{"compound": "gaseous RuF(CO)", "system": "name: carbonylfluororuthenium", "method": "ωB97M-V without VV10//ωB97X-D3(BJ)", "permanent electric dipole moment [D]": 2.76}
{"compound": "a 4-atom Ir cluster on monolayer MoTe2", "system": "unreacted with the surface", "method": "DFT-PBEsol", "remark": "the same calculation in r2SCAN+rVV10 missed its lab check; rests on an intact structure that is metastable against reacting with the surface; the flat form isn't level", "energy of the heaped or upright form less the flat-lying form [eV]": -1.18}
{"compound": "O vacancy in a-InGaZnO4 (quench rate 270 K/ps)", "system": "Δμ = 0 relative to ½O2, EF = CBM, sample 2 with 168 atoms", "method": "HSE06 (relaxed in HSE06)", "remark": "a learned potential made the glass; not checked against measurements; corrected for the glass's own relaxation", "formation energy at the most stable site in charge state +2 [eV]": 2.03}
{"compound": "gas-phase reaction BiMe2(tBu) → BiMe2 + tBu", "method": "a collision-limit estimate on r²SCAN-D4//PBE0-D3(BJ)", "remark": "not checked against measurements", "log10 of an upper bound on the high-pressure rate constant in s⁻¹ at 200 °C": 2.7, "log10 of an upper bound on the high-pressure rate constant in s⁻¹ at 300 °C": 5.6, "log10 of an upper bound on the high-pressure rate constant in s⁻¹ at 400 °C": 7.7}
{"compound": "clean Cu(100) single-crystal surface", "system": "ordered monolayer of the phosphonic acid C2H7O3P (R-PO(OH)2 → RPO3H* + ½ H2, R = ethyl), grafting density 5.26 molecules/nm², 2 per simulation cell", "method": "optB88-vdW on rev-vdW-DF2 geometries", "remark": "this kind of calculation missed its lab check; such changes were mostly too negative; noisy by about 0.05 eV; a proton has passed between the heads, so the equation gives their average form", "ΔΦ [eV]": -0.85}
{"compound": "cubic gold (Au)", "space_group": "Fm-3m, #225", "system": "pure shear stress on the (001) plane in the [110] direction", "method": "DFT (r2SCAN)", "interatomic distance of the Au-Au neighbours stretched most by the load at 0% strain in shear [angstrom]": 2.917, "interatomic distance of the Au-Au neighbours stretched most by the load at 1.4% strain in shear [angstrom]": 2.932, "interatomic distance of the Au-Au neighbours stretched most by the load at 3.5% strain in shear [angstrom]": 2.957, "interatomic distance of the Au-Au neighbours stretched most by the load at 7% strain in shear [angstrom]": 3.007}
{"compound": "the gas-phase dissociative ionization e⁻ + TiO(OH) → Ti(OH) + O⁺ + 2 e⁻", "method": "PBE0-D3(BJ)//ωB97X-D3(BJ)", "remark": "not checked against measurements; a ground state's spin is unsure", "0 K thermochemical threshold energy [eV]": 20.50}
{"compound": "the gas-phase reaction [Sr(NH2)2]2 → 2 Sr(NH2)2", "method": "ωB97M-V//PBE0-D3(BJ)", "remark": "not checked against measurements", "ΔH_298K of dissociation [kJ/mol]": 285.5, "reaction free energy at 298 K and 1 bar [kJ/mol]": 233, "reaction free energy at 500 K and 1 bar [kJ/mol]": 196, "reaction free energy at 700 K and 1 bar [kJ/mol]": 160}
{"compound": "outward diffusion of C at the Rh(110) surface", "system": "1.6 C atoms/nm², from its most stable site 2.15 to 4.3 Å deep to that up to 2.15 Å deep", "method": "r²SCAN+rVV10 on rescaled rev-vdW-DF2 geometries", "overall barrier height excluding zero-point energy [eV]": 1.58}
{"compound": "COOH_ads → CO2_ads + H_ads on silicon-terminated NbSi2(10-12)", "method": "harmonic transition-state theory on optB88-vdW//rev-vdW-DF2", "remark": "the same calculation in rev-vdW-DF2 missed its lab check on barriers; the surface itself rearranges", "log10 of the reverse reaction rate per site in s⁻¹ at unit coverages and 300 °C": 3.4}
{"compound": "isolated Bi atom on defective free-standing ML 1H-MoTe2 (one V_Te, upper Te sublayer)", "system": "saddle-point geometry for through-sheet diffusion", "method": "r²SCAN+rVV10", "out-of-plane position relative to the sheet centre plane [angstrom]": -1.98, "Bader partial charge of bismuth [e]": 0.30, "Hirshfeld atomic spin moment, Bi [μ_B]": 0.06, "total magnetization [μ_B]": 1, "distance of closest approach between Bi and Mo atoms [angstrom]": 2.75, "distance of closest approach between Bi and Te atoms [angstrom]": 2.77}
{"compound": "gas-phase dissociative ionization e⁻ + CNMe → CN⁺ + CH3 + 2 e⁻", "system": "parent molecule: methyl isocyanide", "method": "PBE0-D3(BJ)//ωB97X-D3(BJ)", "0 K thermochemical threshold energy [eV]": 18.27}
{"compound": "the reaction Mo(CO)2* → Mo(CO)* + CO* on Mo(321) precovered with 10.8 N per nm²", "system": "1.11 nm² cell", "method": "harmonic transition-state theory on optB88-vdW//rev-vdW-DF2", "remark": "the same calculation in rev-vdW-DF2 missed its lab check on clean surfaces' barriers; the surface itself rearranges; the layer rearranges into a higher form than its reference, and a lower one may exist; the layer has a lower arrangement that the search missed; the search may have missed a lower arrangement of the layer; only an estimate, as no saddle converged", "log10(k1/s⁻¹), forward step, T = 200 °C": 4.6, "log10(k1/s⁻¹), forward step, T = 300 °C": 5.9, "log10(k1/s⁻¹), forward step, T = 400 °C": 6.9}
{"compound": "4H-SiC with a nitrided SiO2 dielectric on its polar faces", "system": "Si atom (bonded to 1 H at 1.79 Å and 3 C at 1.84 to 1.85 Å; bonded to the added H; 5.9 Å into the 4H-SiC from the interface at the Si face (0001) of 4H-SiC) at interstitial H (charge +1; 4.5 Å into the 4H-SiC from the interface at the Si face (0001) of 4H-SiC) in a stack", "method": "PBEsol ΔSCF on HSE06 geometries", "remark": "atoms' shifts narrowly missed their lab check; one small model of the interface; the frozen core made Si's shifts 12% too large in test molecules", "Si 2p CLS vs. the same atom with the defect absent [eV]": 1.08, "Si 2p core-level shift in the initial-state approximation, with respect to the same atom in the absence of the defect [eV]": 1.15, "final-state component of the Si 2p CLS vs. the same atom in the defect-free cell [eV]": -0.07}
{"compound": "orthorhombic hafnium zirconate (HfZrO4)", "space_group": "Cmmm, #65", "system": "Ga_Hf center, atoms exchanged with reservoirs of the pure elements", "method": "r²SCAN with HSE06 band edges", "remark": "not checked against measurements", "ΔHf (EF = E_VBM + Eg/2) [eV]": 5.98, "ground-state defect charge for EF − EV = Eg/2 [e]": -1}
{"compound": "NiAl (CsCl prototype) with Al replaced by Cl at the Σ5 [001](210) STGB", "system": "solute concentration per unit boundary area: 1.36 nm⁻²", "method": "DFT (r2SCAN)", "remark": "not checked against measurements", "lowest segregation energy relative to the same kind of site in bulk NiAl (negative if bound) [eV]": -2.09}
{"compound": "acetic acid adsorbed on amorphous HfO2 with 6.7 F per nm²", "system": "molecular adsorption, coverage 0.84 nm⁻²", "method": "r²SCAN+rVV10", "remark": "one small patch, and a learned potential made the glass; the surface is metastable, as it has a lower form; at best metastable, as a reacted form is lower in r2SCAN+rVV10; a bond of the surface opens", "length of the shortest adsorbate-to-surface O-Hf bond [angstrom]": 2.13, "shortest hydrogen bond donated by the adsorbate's O-H group, H···F distance [angstrom]": 1.56, "maximum adsorption-induced C–O bond length change [angstrom]": -0.057, "maximum adsorption-induced O–H bond length change [angstrom]": 0.034, "largest adsorption-induced change in C-C bond length [angstrom]": -0.016}
{"compound": "unimolecular decomposition of CHF2CF2(g) to CHF2CF(g) and F(g)", "system": "parent molecule: 1,1,2,2-tetrafluoroethyl radical", "method": "r²SCAN-D4//ωB97X-D3(BJ)", "remark": "not checked against measurements", "BDE(0 K) [eV]": 5.15}
{"compound": "rutile TiO2 supercell (8 formula units) containing 1 oxygen vacancy and 2 Sc substituting for Ti", "system": "fully strained single-domain (101) epilayer on MoO2, lowest-energy configuration sampled, SG P1, axes as in ideal rutile, at 0 K and constant strain", "method": "DFT-PBEsol", "remark": "the same calculation in r2SCAN+rVV10 missed its lab check; undoped rutile TiO2 comes out much too soft", "effective dielectric constant perpendicular to the film plane over a ±1 MV/cm field range": 39.4, "induced polarization along the film normal at E = 1 MV/cm (stiffer bias polarity) [μC cm⁻²]": 3.37, "volumetric energy storage density (ESD) at 1 MV/cm across the film thickness in the stiffer bias polarity [J/cm³]": 1.67}
{"compound": "epsilon-cobalt monosilicide", "system": "Sn_Co center", "method": "DFT (r2SCAN)", "remark": "not checked against measurements", "lowest principal elastic dipole moment (positive sign: defect expands the lattice) [eV]": 21.8, "second-largest principal component of the elastic dipole tensor (positive if the defect expands the lattice) [eV]": 21.8, "largest principal value of the elastic dipole tensor (positive for lattice expansion) [eV]": 27.2}
{"compound": "gas-phase reaction Zr(vinyl)4 → ZrH(vinyl)3 + C2H2", "method": "ωB97M(2)//PBE0-D3(BJ)", "remark": "not checked against measurements", "ΔrH(298 K) [kJ/mol]": 165.6}
{"compound": "clean (0001) facet of Ru", "system": "reaction Ru(EtCp)2 → C14H17Ru* + H* (by C-H scission; Ru(EtCp)2 = bis(ethylcyclopentadienyl)ruthenium) at a full inhibitor layer of acetylacetone (enol) (bound by Hacac → C5H7O2* + ½ H2; 2.5 per nm²), 1.57 nm² supercell", "method": "optB88-vdW//r²SCAN+rVV10", "remark": "not checked against measurements; from a constrained structure, not a true saddle; the inhibitors move aside, over an unknown barrier", "transition-state energy referenced to the reactants at infinite separation [eV]": 0.04, "activation energy Ea referenced to the adsorbed state [eV]": 1.21, "ΔETS, inhibited minus uninhibited surface, each at its best site [eV]": 1.72}
{"compound": "RhZn13", "space_group": "C2/m", "system": "r2SCAN structure, axes c < b < a", "method": "DFT-PBEsol", "average Fermi velocity [×10⁵ m/s]": 9.71}
{"compound": "the reaction iPr-amd* + O* → CH3CH(CH2)NC(CH3)NCH(CH3)CH3* + OH* on Co(0001)", "system": "iPr-amd: N,N'-diisopropylacetamidinate", "method": "harmonic transition-state theory on r²SCAN+rVV10//rev-vdW-DF2", "remark": "the same calculation in rev-vdW-DF2 missed its lab check on barriers; its magnetic state may differ from rev-vdW-DF2's", "log10 of the forward rate constant in site⁻¹ s⁻¹ at 200 °C and unit coverages": 0.4, "log10 of the forward rate constant in site⁻¹ s⁻¹ at 300 °C and unit coverages": 2.4, "log10 of the forward rate constant in site⁻¹ s⁻¹ at 400 °C and unit coverages": 3.9, "log10 of the reverse reaction rate per site in s⁻¹ at unit coverages and 300 °C": 1.1}
{"compound": "amorphous MoO3 with 4.1 OH per nm² (a model of molybdenum's native oxide)", "system": "reaction O-H* + RuO4 → O* and (RuO4·H)*, 1.46 nm² cell", "method": "rev-vdW-DF2//r²SCAN+rVV10", "remark": "not checked against measurements; one patch of a glass that a learned potential made", "reaction energy from the separated reactants to the adsorbed products [eV]": 0.70}
{"compound": "cubic platinum (Pt)", "space_group": "Fm-3m, #225", "system": "free-standing 2.26 nm thick (111) film, 10 ML thick", "method": "RPBE on rescaled PBEsol geometries", "remark": "not checked against measurements", "excess energy with respect to bulk at 0 K [eV atom⁻¹]": 0.110, "excess energy per unit nominal surface area at 0 K [J/m²]": 1.28}
{"compound": "diamond cubic Si", "space_group": "Fd-3m", "system": "O on Si's site, charge -1, 1 unpaired electron, O relaxed off the site, like an interstitial beside a vacancy, no free-carrier scattering, 1e20 defects/cm³, 300 K, relaxation-time approximation", "method": "r²SCAN + T-matrix and Boltzmann transport", "remark": "this method missed its lab check on dopants that give free carriers; leaves out scattering by the defect's spin or reorientation", "phonon frequency f_50 at 50% of the accumulated κph [THz]": 1.3, "phonon mean free path at 50% cumulative thermal conductivity [nm]": 1900}
{"compound": "cubic carbon (C)", "space_group": "Fd-3m, #227", "system": "equitriaxial tensile stress state", "method": "DFT-PBEsol", "remark": "not checked against measurements", "theoretical strength in hydrostatic tension at the first true-stress peak [GPa]": 84.3, "average engineering linear strain at the stress maximum [%]": 18}
{"compound": "F⁻-mediated splitting of GeH(GeH3)2-SiH3 (SiGe model cluster) at its Ge–Si bond under aqueous conditions", "system": "direct mechanism with no adduct intermediate, 3 additional explicit waters, etchant concentration 1 mol/L", "method": "PBE0-D3(BJ)/SMD//B3LYP-D4", "remark": "this method missed its lab check; ωB97M-V's barriers for Ge and SiGe are far above those from measured etch rates", "Gibbs free energy barrier at 25 °C (largest rise from the reactants or any preceding minimum) [kJ/mol]": 181.1, "log10 of the per-bond transition state theory rate in s⁻¹ at 25 °C in 1 M etchant": -18.9}
{"compound": "interstitial H in amorphous In-Ga-Zn oxide (In:Ga:Zn = 4:1:1)", "system": "mean over sites", "method": "DD-PBE0 + transition-state theory with r²SCAN prefactors", "remark": "a learned potential made the glass; not checked against measurements; only 5 of 28 sites gave a value; in r2SCAN it would probably ionise first at most sites; a larger cell would probably lower r2SCAN's barrier at most sites", "log10 of the hop rate (s⁻¹) for the lowest-barrier jump of metal-bound H to form a hydroxyl, charge state -1, 100 °C": -2.3, "log10 of the hop rate (s⁻¹) for the lowest-barrier jump of metal-bound H to form a hydroxyl, charge state -1, 250 °C": 2.2, "log10 of the hop rate (s⁻¹) for the lowest-barrier jump of metal-bound H to form a hydroxyl, charge state -1, 400 °C": 4.8}
{"compound": "shorted SrVO3(001)/PbZr0.5Ti0.5O3(001)/SrVO3(001) MFM stack (tetragonal P4mm ferroelectric, VO2 electrode termination)", "system": "17 cation planes thick, ending in PbO, ordered alloy, cubic perovskite SrVO3 strained to fit the film, abrupt single-domain model", "method": "r²SCAN+rVV10", "remark": "not checked against measurements", "lower principal misfit strain in the electrode fitted to the film (+ tensile, − compressive) [%]": 4.4, "algebraically larger principal strain of the electrode made commensurate with the film (compression negative) [%]": 4.4}
{"compound": "gaseous MoCl3(OMe)⁺", "system": "cation of: trichloro(methoxo)molybdenum", "method": "ωB97M-V//ωB97X-D3(BJ)", "spin degeneracy of the electronic ground state": 2}